Crystal, Symmetry, Method, Bulk modulus [GPa], expt.
ScAlInGaO6, R3, SevenNet-l3i5 (machine-learned potential), 184, -
MgZn5Al4N8, C2, PET-OMAD-S+D3(BJ) (machine-learned potential), 71, -
mercury gallium telluride (HgGa2Te4), I-42m, DFT (PBEsol), 33, -
zinc blende aluminum monophosphide, F-43m, GFN1-xTB (tight binding), 68, bulk modulus 95 GPa
Ga2Al2P3N, Fmm2, PET-OMat-S (machine-learned potential), 93, -
YInH6O6, P-6, SevenNet-l3i5+D3(BJ) (machine-learned potential), 60, -
HfTi4VN6, P3m1, GFN1-xTB (tight binding), 224, -
MnCoB2, Pmn21, SevenNet-l3i5 (machine-learned potential), 270, -
HfZrSi2S2, Imma, PET-MAD-S 1.6+D3(BJ) (machine-learned potential), 133, -
KRb2Bi, F-43m, PET-MAD-S 1.6 (machine-learned potential), 12, -
AlInGa2S6, R3, PET-OMat-S (machine-learned potential), 80, -
Al4As3PO16, I-4, MACE-MPA-0+D3(BJ) (machine-learned potential), 20, -
Al2GaAs3, Cc, PET-OMat-S+D3(BJ) (machine-learned potential), 71, -
Mg3ZnO4, P-43m, DFT (PBEsol), 125, -
Ti3CN2, P-3m1, PET-MAD-S 1.6 (machine-learned potential), 252, -
PdZnAl4, I422, PET-OMAD-S (machine-learned potential), 102, -
RuNi2Si6, Immm, DFT (PBE), 154, -
Mo2WO9, Cmmm, DFT (PBEsol), 176, -
AlIn2Ga5As8, Cm, MACE-MPA-0 (machine-learned potential), 60, -
Na5InSe2S2, P21, MACE-MPA-0 (machine-learned potential), 22, -
Be6Te5Se, Cm, GFN1-xTB (tight binding), 86, -
platinum (Pt), Fm-3m, DFT (PBE), 260, bulk modulus 278.3 GPa (300 K)
GaAlPSb, R3m, PET-MAD-S 1.6 (machine-learned potential), 62, -
Ba4TiSn3O12, Im-3m, DFT (PBE), 140, -